First-principles data

trigonal BaSr$_2$HfSn$_2$O$_9$ in P3m1, No. 156 was studied in DFT (r2SCAN), where its mean electron mass equals 0.32 m_e.
Within hybrid DFT (HSE06), LaCu2BiO2S2 in P4mm is found to have a mean electron mass of 0.27 m_e.
Ba2MgS2Br2 in I4/mmm was studied in HLE17, where its mean electron mass equals 0.67 m_e.
Within LAK, trigonal ordered Sc$_{0.5}$In$_{0.5}$N in P3m1, No. 156 is found to have a mean electron mass of 0.23 m_e.
Within r2SCAN+rVV10, rhombohedral TlSrBr$_3$ in R3c, No. 161 is found to have a mean electron mass of 1.22 m_e.
Within MS2, monoclinic ordered CsBeBr$_{2.5}$Cl$_{0.5}$ in Cm, No. 8 is found to have a mean electron mass of 0.39 m_e.
rhombohedral ordered Mg$_{0.5}$Zn$_{0.5}$S$_{0.75}$Te$_{0.25}$ in R3m, No. 160 was studied in hybrid DFT (HSE06), where its mean electron mass equals 0.21 m_e.
Within AM05, BaCaTi2O6 in R3 (remark: doubtful) is found to have a mean electron mass of 3.84 m_e.